Calculations on Zn2SiTe4 (I-42m, no. 121) with r2SCAN+rVV10 yield a crystal density of 5.30 g/cm^3, a formation energy with respect to competing phases of 13 meV per atom and a cohesion energy of 2.91 eV atom⁻¹.
Calculations on Mg2TiO4 (dimagnesium titanate) (P4122, no. 91) with r2SCAN yield a crystal density of 3.57 g/cm^3, a formation energy with respect to competing phases of 6 meV per atom and a cohesion energy of 5.94 eV atom⁻¹. Experiment gives Mg2TiO4 (P4122) a density of 3.52 g/cm³ (tetragonal).
Calculations on YScO3 (yttrium orthoscandate) (Ibca, no. 73) with r2SCAN yield a crystal density of 4.51 g/cm^3, a formation energy with respect to competing phases of 38 meV per atom and a cohesion energy of 7.16 eV atom⁻¹. Experiment gives YScO3 (perovskite, Pnma) a density of 4.931 g/cm³ (from unit-cell volume).
With r2SCAN, we obtain for Y2Cu17 (R-3m) a crystal density of 8.20 g/cm^3, a formation energy with respect to competing phases of 8 meV per atom, a cohesion energy of 4.03 eV atom⁻¹ and a total density of states (TDOS) at E_F of 0.44 per eV per atom.
Calculations on Er3NiAl3Ge2 (P-62m, no. 189) with r2SCAN yield a crystal density of 7.78 g/cm^3, a formation energy with respect to competing phases of -36 meV per atom and a total density of states (TDOS) at E_F of 0.42 per eV per atom.
With r2SCAN+rVV10, we obtain for Pt4Cd3In (I4/mmm, no. 139) a crystal density of 15.16 g/cm^3, a formation energy with respect to competing phases of 5 meV per atom, a cohesion energy of 4.34 eV atom⁻¹ and a total density of states (TDOS) at E_F of 0.22 per eV per atom.
With r2SCAN, we obtain for Mn3Co4Al (I4/mmm) a crystal density of 7.79 g/cm^3, a formation energy with respect to competing phases of 45 meV per atom, a cohesion energy of 4.25 eV atom⁻¹ and a total density of states (TDOS) at E_F of 0.52 per eV per atom.
With r2SCAN, we obtain for Pd32C (P-43m, no. 215) (without spin polarization) a crystal density of 11.61 g/cm^3, a cohesion energy of 4.16 eV atom⁻¹ and a total density of states (TDOS) at E_F of 1.943 per eV per atom.
With r2SCAN, we obtain for Ca3Al2O6 (R-3) a crystal density of 2.99 g/cm^3, a formation energy with respect to competing phases of 48 meV per atom and a cohesion energy of 6.01 eV atom⁻¹. When Ca3Al2O6 (Pa-3) is measured, the density is 3 g/cm³ (specific gravity).
Calculations on Sc5SeS4 (R-3m, no. 166) with PBEsol yield a crystal density of 4.09 g/cm^3, a formation energy with respect to competing phases of 38 meV per atom and a total density of states (TDOS) at E_F of 0.57 per eV per atom.
With r2SCAN, we obtain for Sc24CrSe24S23 (P1, no. 1) a crystal density of 4.12 g/cm^3, a formation energy with respect to competing phases of 131 meV per atom, a cohesion energy of 4.84 eV atom⁻¹ and a total density of states (TDOS) at E_F of 0.06 per eV per atom.
With r2SCAN, we obtain for pyroxene-type BiGaO3 a crystal density of 7.80 g/cm^3, a formation energy with respect to competing phases of 16 meV per atom and a cohesion energy of 4.41 eV atom⁻¹.